Calculated properties

the gas-phase reaction SeH(NHtBu) → SeH(NH2) + Me2C=CH2 was studied in PBE0-D3(BJ) (remark: not checked against measurements), where its one-step enthalpic barrier at 298 K equals 250.5 kJ/mol and its single-step entropy of activation, ΔS‡, at 298 K and 1 bar equals 6 J/(mol K).
Within LC-ωPBE-D3(BJ)/SMD//B3LYP-D4 with no outer waters and a literature proton hydration energy, the reaction of [TaOCl(OH)3(H2O)]⁻ with Cl⁻ and H⁺ in water to give [TaCl2(OH)4]⁻ and H2O (remark: not checked against measurements, and ωB97M-V/SMD's mean absolute error on binding constants is 8.1 log units) is found to have a base-10 logarithm of the equilibrium constant at 25 °C of 10.3.
Within RPBE, Ca2MgPt2 (#71) (remark: not checked against measurements) is found to have a ħ²ω_p² (Drude, E ∥ a) of 25.6 eV², a squared Drude plasma frequency (ħω_p)² along b of 28.4 eV² and a squared Drude plasma frequency (ħω_p)² along c of 16.5 eV².
Within LAK on r²SCAN geometries, an O atom (bonded to 2 In and 2 Zn; 3.61 Å from the defect) at an O vacancy holding two H (charge +2; as one H on metal and a hydroxyl; the missing O was bonded to 2 In, 1 Ga and 1 Zn; nearest metals Zn at 2.0 Å, Ga at 2.1 Å, In at 2.6 Å, In at 2.7 Å and Ga at 3.3 Å) in InGaZnO4 (amorphous, low density, 4.75 g/cm³) (remark: such values missed their lab check; a learned potential made the glass) is found to have a C_Q(¹⁷O) of 1.87 MHz.
NH3 adsorbed on amorphous SiO2 with 4.1 Si-CH3 per nm² (coverage 0.69 per nm², intact) was studied in ωB97M-V//r²SCAN+rVV10 (remark: not checked against measurements; one small patch, and a learned potential made the glass), where its E_slab+ads − E_slab − E_ads,free equals -0.38 eV.
Within HSE, an interstitial N atom (N_i) in GaAs (charge 0, spin 1/2, about C2v symmetry, nucleus: Ga with 4 As at 2.43 to 2.45 Å, 5.8 Å from the atom with the most spin, mean of 4 alike) (remark: the isotropic part lacks core polarization) is found to have a smallest-magnitude principal value of the ⁶⁹Ga hyperfine tensor of 18.8 MHz, a middle principal value of A(⁶⁹Ga) by magnitude of 19.0 MHz and a principal value of A(⁶⁹Ga) with the greatest magnitude of 26.5 MHz.
Within rev-vdW-DF2, CH3CCH2 adsorbed on Si-terminated C54-TiSi2(111) is found to have a net atoms-in-molecules (AIM) charge of the adsorbate of -1.39 e, a work function shift on adsorption at 1 adsorbate per 1.36 nm² of -0.25 eV and a largest harmonic frequency of the adsorbed species of 2989 1/cm.
Within r²SCAN+rVV10, the etch step (*N)SnF3 + HF(g) + H2O(g) → *NH + H2O(g) + SnF4(g) (HF breaking the last Sn-N back bond, with H2O as the proton's relay; once the site has reacted with 2 HF; Sn in place of the reacting Si atom; the site also has a dative bond to *NH; the site also has a dative bond to *NH2) on β-Si3N4(0001) with 6.0 × 10¹⁴ NH2/cm² and 6.0 × 10¹⁴ NH/cm² (cell area 1.50 nm²) is found to have an outward surface dipole change per cell from before to after the step, with any gas-phase product removed of 0.67 e Å.
One Ne atom in a-HfO2 (at one supercell's bottleneck, with a closest Ne–O contact of 2.22 Å and its centre 1.31 Å from the nearest atom of the empty host) was studied in PBE0-D3(BJ) on r²SCAN+rVV10 geometries (remark: not checked against measurements; a learned potential made the glass; bonds of the glass change; the gas only turns or shifts at the saddle; a lower path may be missing), where its gas permeation barrier, taken as the maximum insertion energy along the easiest path through the glass with respect to the free gas equals 3.06 eV and its energy barrier for diffusion along the easiest path through the glass (highest point minus lowest-energy site) equals 1.91 eV.
the reaction CH2CHN(CH2)CH2* → CH2CHNCH2* + CH2* on Si-terminated NiSi2(111) was studied in RPBE//rev-vdW-DF2 (remark: not checked against measurements), where its reaction energy for separately adsorbed reactants and products equals 0.50 eV.
Mo substituting for Au at the (111) coherent twin boundary in Au (#225) was studied in r²SCAN (remark: not checked against measurements), where its ΔE_seg (site adjacent to the fault plane, nearest position, negative = segregation favored) equals 0.063 eV and its segregation energy at the lowest-energy site near the fault (negative = bound) equals 0.019 eV.
Within TASK on r²SCAN+rVV10 geometries, 2H-WS2 (P63/mmc) with 12.5% of the W atoms replaced by V (2.3×10²¹ cm⁻³) (periodically doped bulk layered solid, neutral dopants, cell held at the pristine r2SCAN+rVV10 size and shape, no spin-orbit interaction) (remark: the same calculation in HSE06 missed its lab check) is found to have a calculated doping-induced band gap change between the host-like band edges of -0.177 eV.
a pair of neutral C and Ta atoms in vacuum (lowest-lying state found, taken as positive with the positive pole at Ta) was studied in scalar-relativistic r²SCAN, where its electric dipole moment at an internuclear distance of 1.1 Å equals 0.65 D, its electric dipole moment at an internuclear distance of 1.2 Å equals 1.27 D, its electric dipole moment at an internuclear distance of 1.3 Å equals 2.02 D, its electric dipole moment at an internuclear distance of 1.4 Å equals 2.75 D and its electric dipole moment at an internuclear distance of 1.5 Å equals 3.19 D.
Within HSE, an interstitial As atom (As_i) in Si (charge 0, spin 1/2, about Cs symmetry, nucleus: Si with 4 Si at 2.32 to 2.36 Å, 4.72 Å from the atom with the most spin, mean of 2 alike) is found to have a net unpaired spin inside the atomic Voronoi polyhedron of 0.037 electrons, an integrated s spin density inside the atomic PAW sphere of 0.005 electrons and a p contribution to the site's PAW-sphere spin magnetisation of 0.013 electrons.
SiH3Br(ads) → SiH2Br(ads) + H(ads) on Si-terminated NbSi2(10-12) was studied in harmonic transition-state theory on RPBE//rev-vdW-DF2 (remark: it probably has a faster way to split), where its common logarithm of the rate constant of the back reaction in s⁻¹ per site, at 300 °C and unit coverages equals 8.9 and its log10 of the reaction probability per incident gas molecule at 300 °C equals -1.8.
The ligand transfer F* + Hacac → acac* + HF, which hands acac to a top Al atom (originally bonded to 6 F) on 6-fold site of α-AlF3(01-12) (1.92 nm² supercell) was studied in ωB97M-V//r²SCAN+rVV10 (remark: r2SCAN+rVV10 missed its lab check on barriers; a lower path may exist; the barrier may be largely the molecule's release from another site), where its activation barrier relative to the adsorbed state equals 2.16 eV, its transition state energy with respect to the separated reactants equals -0.22 eV and its transition-state energy relative to the adsorbed products equals 2.05 eV.
a parallel bilayer of GaSe in AbbA AbbA stacking (sites lettered from the bottom, anions in capitals) was studied in DFT-LDA (remark: not checked against measurements), where its ΔE vs. AbbA BccB stacking equals 58.01 meV per unit cell and its d_int (distance between the layers' facing atomic planes) equals 3.832 angstrom.
Within RPBE//rev-vdW-DF2, the bond-breaking step MoOCl4* → MoCl4* + O* on oxygen-precovered molybdenum (110), 10.7 O nm⁻² (supercell area of 1.12 nm²) (remark: the layer rearranges into a higher form than its reference, and a lower one may exist; a pose with a barely broken bond is lower; an adsorbed state may be short-lived; it may split as it lands; the layer has a lower arrangement that the search missed; the barrier may be far too high, as the path may not begin at the reactant's lowest pose) is found to have an activation energy from the adsorbed reactant of 1.06 eV.
the reaction Ru(EtCp)2* → Ru(cyclo[C(CHCH3)CHCHCHCH])(EtCp)* + H* on Ru(0001) was studied in optB88-vdW//rev-vdW-DF2 (remark: the same calculation in rev-vdW-DF2 missed its lab check), where its activation energy from the adsorbed reactant equals 0.52 eV and its transition-state energy relative to the gas-phase reactant equals -0.93 eV.
Within GGA-PBEsol, randomly placed Al atoms on Ta sites in Ta2N (P-3m1) (12.1 per 100 lattice sites, or 18% of the Ta sites) is found to have a DOS at EF of 0.34 states/(eV atom).
Within r²SCAN on r²SCAN+rVV10 geometries, a surface Al atom (bonded to 4 O and F; 6.3 Å below the adsorbate-free surface's top heavy atom) beside reacted AlMe3 (split into C2H6Al (on F) and CH3 (on Al)) on amorphous Al2O3 with 7.2 F per nm² (coverage 0.90 per nm²) (remark: one small patch, and a learned potential made the glass; the surface is metastable, as it has a lower form; other products may be lower) is found to have an initial-state Bader charge of Al (no core hole) of 2.51 e and an Al Bader charge (core-hole state, incl. hole charge) of 3.00 e.
Within B2GP-PLYP-D3(BJ)//ωB97X-D3(BJ), gaseous ZrI2⁻ (doublet, anion of: zirconium diiodide) (remark: a ground state's spin is unsure) is found to have a quartet-state electronic energy with respect to the doublet state of 0.17 eV.
Within GGA-PBEsol, a freestanding [100]-oriented nanowire, 0.96 nm in diameter, of CoAl (#221) (longitudinal transport at 300 K, one 18-atom Al9Co9 unit per period) (remark: not checked against measurements) is found to have a ballistic conductance Gb of 6.88 G₀, a Sharvin conductance per unit area of 0.744 ×10¹⁵ S/m², a ratio of ballistic conductance per cross-sectional area to that of the bulk of 1.53, a σ/σ_bulk (same constant τ) of 1.01 and a majority-spin fraction of the ballistic conductance of 51 %.
the formation of TiF3⁺ by gas-phase elimination of atomic H from the rearranged molecular ion TiHF3⁺ was studied in ωB97M-V//ωB97X-D3(BJ) (remark: not checked against measurements), where its reaction energy for dissociation at 0 K equals 2.42 eV.